Relaxed structures from a DFT study of Ti on Ir's site at the 1/2⟨110⟩ 60° dislocation in Ir (Fm-3m)

They can include metastable forms and reference structures, such as a clean host or a free molecule. Learned potentials proposed many of the starting structures, and made any amorphous part.

The defect in the dipole's cell (Ir629Ti), relaxed in PBEsol with the first 429 atoms held:
630
Lattice="41.2196 0 -0.6772 1.2199 26.5685 0.7014 0 0 8.1259" pbc="T T T"
Ir 29.19 1.041 -0.292
Ir 24.336 1.26 -0.314
Ir 26.027 3.374 -0.24
Ir 27.737 5.492 -0.171
Ir 22.82 5.698 -0.175
Ir 24.94 7.872 -0.109
Ir 20.484 8.04 -0.073
Ir 26.536 10.019 -0.053
Ir 41.806 18.627 -0.056
Ir 16.011 7.983 0.024
Ir 21.998 10.23 -0.01
Ir 28.119 12.183 -0.007
Ir 23.564 12.403 0.025
Ir 29.71 14.351 0.036
Ir 17.475 10.246 0.074
Ir 19.005 12.484 0.07
Ir 25.146 14.57 0.064
Ir 15.953 14.682 0.139
Ir 20.551 14.695 0.09
Ir 31.289 16.51 0.081
Ir 26.728 16.74 0.107
Ir 22.118 16.889 0.12
Ir 37.31 18.581 0.092
Ir 32.864 18.65 0.14
Ir 12.946 10.178 0.213
Ir 14.444 12.432 0.158
Ir 11.351 14.57 0.23
Ir 28.342 18.902 0.157
Ir 23.715 19.074 0.159
Ir 35.217 20.875 0.216
Ir 30.177 21.048 0.21
Ir 25.382 21.24 0.206
Ir 11.497 7.925 0.259
Ir 9.859 12.287 0.304
Ir 40.238 20.882 0.269
Ir 36.831 23.016 0.337
Ir 31.897 23.159 0.285
Ir 27.056 23.379 0.269
Ir 28.732 25.497 0.338
Ir 23.893 25.694 0.313
Ir 8.376 9.992 0.387
Ir 6.76 14.384 0.36
Ir 3.665 16.476 0.445
Ir 33.594 25.281 0.363
Ir 41.779 23.073 0.463
Ir 7.292 1.122 0.678
Ir 8.803 3.365 0.669
Ir 10.305 5.602 0.677
Ir 12.145 1.304 0.775
Ir 17.028 1.386 0.948
Ir 13.699 3.519 0.879
Ir 21.9 1.357 1.022
Ir 18.641 3.585 1.041
Ir 26.766 1.15 1.052
Ir 28.447 3.265 1.122
Ir 23.597 3.489 1.104
Ir 15.245 5.711 1.092
Ir 25.317 5.599 1.183
Ir 20.22 5.746 1.175
Ir 27.206 7.746 1.238
Ir 18.258 8.008 1.315
Ir 22.705 7.995 1.259
Ir 24.265 10.141 1.319
Ir 3.972 20.985 1.343
Ir 19.733 10.259 1.379
Ir 25.842 12.299 1.363
Ir 21.284 12.469 1.398
Ir 27.432 14.466 1.405
Ir 22.851 14.649 1.43
Ir 39.549 18.618 1.397
Ir 5.482 23.209 1.39
Ir 6.988 25.452 1.382
Ir 13.752 7.978 1.495
Ir 15.216 10.219 1.49
Ir 16.726 12.467 1.462
Ir 13.652 14.636 1.533
Ir 18.251 14.704 1.465
Ir 29.015 16.632 1.451
Ir 24.428 16.827 1.468
Ir 15.171 16.891 1.512
Ir 19.802 16.921 1.481
Ir 35.088 18.574 1.476
Ir 30.62 18.785 1.506
Ir 12.038 19.034 1.535
Ir 26.037 19 1.513
Ir 16.707 19.131 1.51
Ir 21.382 19.122 1.511
Ir 8.789 21.141 1.481
Ir 13.537 21.285 1.504
Ir 18.272 21.353 1.531
Ir 10.291 23.387 1.456
Ir 15.081 23.522 1.514
Ir 11.82 25.629 1.454
Ir 12.154 12.372 1.579
Ir 9.054 14.484 1.645
Ir 10.546 16.768 1.584
Ir 7.398 18.868 1.626
Ir 32.638 20.94 1.566
Ir 37.769 20.859 1.583
Ir 27.77 21.151 1.564
Ir 23.007 21.306 1.554
Ir 29.471 23.274 1.63
Ir 24.653 23.467 1.613
Ir 19.867 23.557 1.579
Ir 16.652 25.742 1.564
Ir 21.483 25.749 1.647
Ir 9.222 7.81 1.74
Ir 10.664 10.097 1.656
Ir 7.565 12.187 1.735
Ir 5.95 16.577 1.71
Ir 39.316 23.04 1.737
Ir 34.341 23.053 1.656
Ir 31.159 25.386 1.703
Ir 26.309 25.604 1.682
Ir 2.84 18.652 1.851
Ir 9.719 1.218 2.072
Ir 11.224 3.461 2.081
Ir 14.583 1.353 2.225
Ir 19.468 1.397 2.347
Ir 16.165 3.555 2.34
Ir 12.782 5.647 2.277
Ir 29.19 1.041 2.416
Ir 24.336 1.26 2.395
Ir 21.138 3.581 2.435
Ir 1.477 20.935 2.418
Ir 26.027 3.374 2.469
Ir 27.737 5.492 2.538
Ir 17.706 5.741 2.507
Ir 22.82 5.698 2.534
Ir 24.94 7.872 2.6
Ir 20.484 8.04 2.636
Ir 16.011 7.983 2.732
Ir 26.536 10.019 2.656
Ir 21.998 10.23 2.698
Ir 28.119 12.183 2.702
Ir 23.564 12.403 2.733
Ir 29.71 14.351 2.745
Ir 41.806 18.627 2.653
Ir 3.046 23.114 2.665
Ir 17.475 10.246 2.783
Ir 19.005 12.484 2.778
Ir 25.146 14.57 2.772
Ir 15.953 14.682 2.848
Ir 20.551 14.695 2.799
Ir 31.289 16.51 2.79
Ir 26.728 16.74 2.816
Ir 17.486 16.921 2.847
Ir 22.118 16.889 2.828
Ir 37.31 18.581 2.8
Ir 32.864 18.65 2.849
Ir 6.395 21.055 2.807
Ir 11.166 21.22 2.848
Ir 7.888 23.301 2.78
Ir 12.688 23.464 2.837
Ir 9.407 25.544 2.772
Ir 12.946 10.178 2.922
Ir 14.444 12.432 2.867
Ir 11.351 14.57 2.938
Ir 12.857 16.839 2.896
Ir 28.342 18.902 2.866
Ir 9.711 18.96 2.923
Ir 14.371 19.093 2.871
Ir 19.045 19.142 2.863
Ir 23.715 19.074 2.867
Ir 35.217 20.875 2.925
Ir 30.177 21.048 2.919
Ir 25.382 21.24 2.915
Ir 15.905 21.333 2.87
Ir 20.639 21.343 2.898
Ir 17.475 23.554 2.904
Ir 14.233 25.7 2.857
Ir 11.497 7.925 2.968
Ir 9.859 12.287 3.013
Ir 8.244 16.68 2.993
Ir 40.238 20.882 2.977
Ir 36.831 23.016 3.045
Ir 31.897 23.159 2.993
Ir 27.056 23.379 2.977
Ir 22.258 23.529 2.953
Ir 28.732 25.497 3.046
Ir 23.893 25.694 3.022
Ir 19.07 25.762 2.969
Ir 8.376 9.992 3.096
Ir 6.76 14.384 3.069
Ir 5.106 18.754 3.079
Ir 33.594 25.281 3.072
Ir 3.665 16.476 3.154
Ir 41.779 23.073 3.171
Ir 7.292 1.122 3.386
Ir 8.803 3.365 3.377
Ir 10.305 5.602 3.386
Ir 12.145 1.304 3.484
Ir 13.699 3.519 3.587
Ir 17.028 1.386 3.657
Ir 21.9 1.357 3.731
Ir 18.641 3.585 3.749
Ir 26.766 1.15 3.761
Ir 28.447 3.265 3.831
Ir 23.597 3.489 3.813
Ir 15.245 5.711 3.801
Ir 25.317 5.599 3.892
Ir 20.22 5.746 3.883
Ir 27.206 7.746 3.947
Ir 18.258 8.008 4.023
Ir 22.705 7.995 3.968
Ir 24.265 10.141 4.028
Ir 19.733 10.259 4.088
Ir 25.842 12.299 4.071
Ir 21.284 12.469 4.106
Ir 27.432 14.466 4.114
Ir 22.851 14.649 4.139
Ir 39.549 18.618 4.106
Ir 3.972 20.985 4.051
Ir 5.482 23.209 4.098
Ir 6.988 25.452 4.091
Ir 13.752 7.978 4.203
Ir 15.216 10.219 4.199
Ir 16.726 12.467 4.17
Ir 13.652 14.636 4.241
Ir 18.251 14.704 4.174
Ir 29.015 16.632 4.16
Ir 24.428 16.827 4.177
Ir 15.171 16.891 4.221
Ir 19.802 16.921 4.19
Ir 35.088 18.574 4.184
Ir 30.62 18.785 4.215
Ir 12.038 19.034 4.244
Ir 26.037 19 4.222
Ir 16.707 19.132 4.218
Ir 21.382 19.122 4.219
Ir 8.789 21.141 4.19
Ir 13.537 21.285 4.213
Ir 18.272 21.353 4.239
Ir 10.291 23.387 4.164
Ir 15.081 23.522 4.222
Ir 11.82 25.629 4.163
Ir 12.154 12.372 4.288
Ir 10.546 16.768 4.292
Ir 7.398 18.868 4.335
Ir 32.638 20.94 4.275
Ir 37.769 20.859 4.292
Ir 27.77 21.151 4.273
Ir 23.007 21.306 4.263
Ir 29.471 23.274 4.339
Ir 24.653 23.467 4.322
Ir 19.867 23.557 4.287
Ir 16.652 25.742 4.273
Ir 9.222 7.81 4.449
Ir 10.664 10.097 4.365
Ir 7.565 12.187 4.444
Ir 9.054 14.484 4.353
Ir 5.95 16.577 4.419
Ir 39.316 23.04 4.446
Ir 34.341 23.053 4.365
Ir 31.159 25.386 4.411
Ir 26.309 25.604 4.39
Ir 21.483 25.749 4.355
Ir 2.84 18.652 4.56
Ir 9.719 1.218 4.78
Ir 11.224 3.461 4.79
Ir 14.583 1.353 4.933
Ir 16.165 3.555 5.048
Ir 12.782 5.647 4.985
Ir 29.19 1.041 5.125
Ir 24.336 1.26 5.103
Ir 19.468 1.397 5.056
Ir 21.138 3.581 5.144
Ir 1.477 20.935 5.127
Ir 26.027 3.374 5.178
Ir 27.737 5.492 5.246
Ir 17.706 5.741 5.216
Ir 22.82 5.698 5.243
Ir 24.94 7.872 5.308
Ir 20.484 8.04 5.344
Ir 16.011 7.983 5.441
Ir 26.536 10.019 5.365
Ir 21.998 10.23 5.407
Ir 28.119 12.183 5.411
Ir 23.564 12.403 5.442
Ir 41.806 18.627 5.361
Ir 3.046 23.114 5.374
Ir 17.475 10.246 5.492
Ir 19.005 12.484 5.487
Ir 29.71 14.351 5.454
Ir 25.146 14.57 5.481
Ir 20.551 14.695 5.508
Ir 31.289 16.51 5.499
Ir 26.728 16.74 5.525
Ir 22.118 16.889 5.537
Ir 37.31 18.581 5.509
Ir 6.395 21.055 5.516
Ir 7.888 23.301 5.489
Ir 12.688 23.464 5.546
Ir 9.407 25.544 5.481
Ir 12.946 10.178 5.63
Ir 14.444 12.432 5.576
Ir 11.351 14.57 5.647
Ir 15.953 14.682 5.556
Ir 12.857 16.839 5.605
Ir 17.486 16.921 5.556
Ir 32.864 18.65 5.557
Ir 28.342 18.902 5.574
Ir 9.711 18.96 5.631
Ir 14.371 19.093 5.58
Ir 19.045 19.142 5.572
Ir 23.715 19.074 5.576
Ir 35.217 20.875 5.634
Ir 30.177 21.048 5.628
Ir 11.166 21.22 5.557
Ir 25.382 21.24 5.623
Ir 15.905 21.333 5.579
Ir 20.639 21.343 5.607
Ir 17.475 23.554 5.613
Ir 14.233 25.7 5.565
Ir 11.497 7.925 5.676
Ir 9.859 12.287 5.722
Ir 8.244 16.68 5.702
Ir 40.238 20.882 5.686
Ir 31.897 23.159 5.702
Ir 27.056 23.379 5.686
Ir 22.258 23.529 5.662
Ir 23.893 25.694 5.73
Ir 19.07 25.762 5.678
Ir 8.376 9.992 5.804
Ir 6.76 14.384 5.778
Ir 5.106 18.754 5.788
Ir 36.831 23.016 5.754
Ir 33.594 25.281 5.78
Ir 28.732 25.497 5.755
Ir 3.665 16.476 5.862
Ir 41.779 23.073 5.88
Ir 7.292 1.122 6.095
Ir 8.803 3.365 6.086
Ir 10.305 5.602 6.094
Ir 12.145 1.304 6.192
Ir 13.699 3.519 6.296
Ir 17.028 1.386 6.366
Ir 21.9 1.357 6.439
Ir 26.766 1.15 6.47
Ir 28.447 3.265 6.539
Ir 23.597 3.489 6.521
Ir 18.641 3.585 6.458
Ir 15.245 5.711 6.509
Ir 25.317 5.599 6.6
Ir 20.22 5.746 6.592
Ir 27.206 7.746 6.655
Ir 18.258 8.008 6.732
Ir 22.705 7.995 6.677
Ir 24.265 10.141 6.737
Ir 19.733 10.259 6.796
Ir 25.842 12.299 6.78
Ir 21.284 12.469 6.815
Ir 27.432 14.466 6.823
Ir 22.851 14.649 6.848
Ir 39.549 18.618 6.814
Ir 3.972 20.985 6.76
Ir 5.482 23.209 6.807
Ir 6.988 25.452 6.799
Ir 13.752 7.978 6.912
Ir 15.216 10.219 6.908
Ir 16.726 12.467 6.879
Ir 18.251 14.704 6.882
Ir 29.015 16.632 6.869
Ir 24.428 16.827 6.886
Ir 15.171 16.891 6.929
Ir 19.802 16.921 6.899
Ir 35.088 18.574 6.893
Ir 30.62 18.785 6.923
Ir 26.037 19 6.931
Ir 16.707 19.132 6.927
Ir 21.382 19.122 6.928
Ir 8.789 21.141 6.899
Ir 13.537 21.285 6.922
Ir 18.272 21.353 6.948
Ir 10.291 23.387 6.873
Ir 15.081 23.522 6.931
Ir 11.82 25.629 6.871
Ir 12.154 12.372 6.997
Ir 13.652 14.636 6.95
Ir 10.546 16.768 7.001
Ir 7.398 18.868 7.043
Ir 12.038 19.034 6.952
Ir 32.638 20.94 6.983
Ir 37.769 20.859 7.001
Ir 27.77 21.151 6.981
Ir 23.007 21.306 6.971
Ir 29.471 23.274 7.048
Ir 24.653 23.467 7.03
Ir 19.867 23.557 6.996
Ir 16.652 25.742 6.982
Ir 10.664 10.097 7.074
Ir 9.054 14.484 7.062
Ir 5.95 16.577 7.128
Ir 34.341 23.053 7.074
Ir 31.159 25.386 7.12
Ir 26.309 25.604 7.099
Ir 21.483 25.749 7.064
Ir 9.222 7.81 7.158
Ir 7.565 12.187 7.153
Ir 39.316 23.04 7.155
Ir 2.84 18.652 7.269
Ir 9.719 1.218 7.489
Ir 11.224 3.461 7.498
Ir 14.583 1.353 7.642
Ir 12.782 5.647 7.694
Ir 19.468 1.397 7.765
Ir 16.165 3.555 7.757
Ir 1.477 20.935 7.836
Ir 21.138 3.581 7.852
Ir 17.706 5.741 7.925
Ir 3.046 23.114 8.083
Ir 6.395 21.055 8.225
Ir 7.888 23.301 8.198
Ir 9.407 25.544 8.19
Ir 12.857 16.839 8.313
Ir 17.486 16.921 8.265
Ir 9.711 18.96 8.34
Ir 14.371 19.093 8.289
Ir 19.045 19.142 8.28
Ir 11.166 21.22 8.266
Ir 15.905 21.333 8.287
Ir 20.639 21.343 8.316
Ir 12.688 23.464 8.254
Ir 17.475 23.554 8.321
Ir 14.233 25.7 8.274
Ir 8.244 16.68 8.411
Ir 22.258 23.529 8.371
Ir 19.07 25.762 8.387
Ir 5.106 18.754 8.497
Ir 34.021 0.875 -0.262
Ir 38.848 0.857 -0.192
Ir 35.628 3.041 -0.196
Ir 30.854 3.169 -0.224
Ir 32.514 5.323 -0.163
Ir 40.427 3.069 -0.131
Ir 37.254 5.262 -0.141
Ir 34.149 7.499 -0.118
Ti 38.82 7.467 -0.114
Ir 29.501 7.64 -0.12
Ir 35.74 9.689 -0.085
Ir 40.362 9.693 -0.11
Ir 31.114 9.809 -0.073
Ir 37.293 11.9 -0.063
Ir 38.825 14.127 -0.054
Ir 40.341 16.378 -0.073
Ir 32.693 11.983 -0.032
Ir 34.265 14.157 0.004
Ir 35.823 16.354 0.029
Ir 5.27 12.091 0.448
Ir 38.461 25.213 0.425
Ir 2.272 7.55 0.544
Ir 6.923 7.705 0.469
Ir 3.771 9.81 0.503
Ir 2.171 14.209 0.517
Ir 2.462 0.95 0.603
Ir 3.996 3.191 0.607
Ir 0.755 5.306 0.563
Ir 5.506 5.436 0.586
Ir 0.679 11.969 0.553
Ir 36.432 0.845 1.12
Ir 31.607 0.942 1.074
Ir 33.249 3.097 1.144
Ir 38.036 3.05 1.186
Ir 34.883 5.276 1.198
Ir 39.611 5.271 1.218
Ir 30.13 5.397 1.185
Ir 36.492 7.469 1.229
Ir 41.151 7.496 1.225
Ir 31.815 7.557 1.233
Ir 33.423 9.735 1.275
Ir 38.053 9.674 1.25
Ir 28.818 9.904 1.289
Ir 34.994 11.922 1.308
Ir 39.589 11.909 1.265
Ir 30.401 12.073 1.334
Ir 36.545 14.126 1.333
Ir 41.103 14.162 1.257
Ir 38.084 16.354 1.338
Ir 2.131 25.277 1.271
Ir 31.986 14.239 1.375
Ir 33.558 16.403 1.414
Ir 36.025 25.218 1.743
Ir 6.079 9.895 1.807
Ir 4.466 14.288 1.794
Ir 40.906 25.24 1.843
Ir 0.05 0.883 1.903
Ir 1.598 3.121 1.933
Ir 3.128 5.363 1.928
Ir 4.606 7.618 1.869
Ir 1.459 9.745 1.894
Ir 2.974 12.011 1.861
Ir 1.386 16.411 1.887
Ir 4.875 1.031 1.996
Ir 6.399 3.274 1.99
Ir 7.892 5.522 1.959
Ir 34.02 0.874 2.447
Ir 38.846 0.853 2.516
Ir 35.645 3.059 2.513
Ir 30.853 3.169 2.485
Ir 32.508 5.321 2.544
Ir 40.437 3.053 2.585
Ir 37.254 5.263 2.564
Ir 34.131 7.501 2.598
Ir 38.822 7.468 2.558
Ir 29.503 7.64 2.591
Ir 35.739 9.691 2.626
Ir 40.361 9.692 2.594
Ir 31.113 9.81 2.635
Ir 40.341 16.379 2.635
Ir 37.287 11.919 2.655
Ir 32.692 11.984 2.675
Ir 38.826 14.134 2.655
Ir 34.265 14.158 2.712
Ir 35.824 16.351 2.739
Ir 4.558 25.356 2.693
Ir 38.461 25.212 3.134
Ir 6.92 7.705 3.179
Ir 3.775 9.813 3.211
Ir 5.271 12.092 3.156
Ir 2.172 14.211 3.226
Ir 2.464 0.949 3.312
Ir 3.997 3.19 3.314
Ir 0.756 5.304 3.275
Ir 5.507 5.435 3.294
Ir 2.289 7.549 3.259
Ir 0.669 11.948 3.26
Ir 36.432 0.847 3.828
Ir 31.608 0.943 3.783
Ir 33.252 3.098 3.852
Ir 38.038 3.054 3.896
Ir 34.884 5.278 3.908
Ir 39.615 5.267 3.937
Ir 30.129 5.396 3.894
Ir 36.488 7.472 3.947
Ir 41.155 7.494 3.945
Ir 31.822 7.558 3.943
Ir 33.42 9.741 3.985
Ir 38.05 9.678 3.967
Ir 28.818 9.906 3.998
Ir 34.988 11.924 4.018
Ir 39.589 11.908 3.974
Ir 30.401 12.074 4.043
Ir 36.546 14.12 4.043
Ir 41.104 14.159 3.964
Ir 38.084 16.356 4.047
Ir 2.13 25.279 3.981
Ir 31.986 14.239 4.084
Ir 33.556 16.404 4.123
Ir 6.08 9.895 4.515
Ir 4.466 14.287 4.503
Ir 36.026 25.218 4.452
Ir 0.047 0.89 4.612
Ir 1.606 3.119 4.642
Ir 3.133 5.358 4.637
Ir 4.599 7.618 4.58
Ir 1.457 9.742 4.604
Ir 2.971 12.01 4.569
Ir 1.386 16.41 4.596
Ir 40.907 25.239 4.552
Ir 4.876 1.032 4.705
Ir 6.399 3.274 4.699
Ir 7.893 5.521 4.668
Ir 34.02 0.874 5.154
Ir 38.845 0.853 5.226
Ir 35.645 3.06 5.226
Ir 30.853 3.169 5.194
Ir 40.436 3.053 5.278
Ir 32.507 5.32 5.254
Ir 37.254 5.263 5.28
Ir 34.132 7.5 5.292
Ir 38.821 7.469 5.338
Ir 29.503 7.64 5.296
Ir 35.739 9.69 5.329
Ir 40.361 9.692 5.311
Ir 31.113 9.81 5.345
Ir 37.288 11.918 5.348
Ir 40.342 16.379 5.343
Ir 32.692 11.983 5.386
Ir 38.825 14.134 5.364
Ir 34.265 14.157 5.421
Ir 35.824 16.351 5.444
Ir 4.56 25.356 5.402
Ir 38.461 25.212 5.842
Ir 6.92 7.704 5.884
Ir 3.774 9.814 5.921
Ir 5.271 12.092 5.865
Ir 2.172 14.211 5.933
Ir 2.464 0.949 6.021
Ir 3.997 3.19 6.025
Ir 0.757 5.305 5.977
Ir 5.507 5.435 6.004
Ir 2.291 7.549 5.953
Ir 0.669 11.949 5.973
Ir 36.432 0.845 6.535
Ir 31.607 0.942 6.491
Ir 33.249 3.097 6.559
Ir 38.036 3.051 6.606
Ir 34.883 5.277 6.618
Ir 30.13 5.397 6.603
Ir 39.612 5.268 6.653
Ir 36.491 7.469 6.665
Ir 41.15 7.495 6.662
Ir 31.815 7.558 6.654
Ir 33.423 9.735 6.693
Ir 38.053 9.673 6.686
Ir 28.818 9.904 6.707
Ir 34.994 11.922 6.726
Ir 39.589 11.909 6.685
Ir 41.103 14.162 6.671
Ir 2.129 25.279 6.686
Ir 30.401 12.073 6.752
Ir 36.545 14.126 6.754
Ir 31.986 14.239 6.793
Ir 33.558 16.404 6.831
Ir 38.084 16.354 6.757
Ir 6.079 9.895 7.224
Ir 4.466 14.288 7.212
Ir 36.026 25.218 7.16
Ir 0.05 0.883 7.323
Ir 3.127 5.364 7.345
Ir 4.606 7.619 7.29
Ir 1.46 9.744 7.314
Ir 2.973 12.011 7.276
Ir 1.386 16.411 7.304
Ir 40.906 25.24 7.261
Ir 4.875 1.032 7.414
Ir 1.599 3.121 7.35
Ir 6.399 3.274 7.407
Ir 7.892 5.521 7.376
Ir 4.558 25.356 8.11
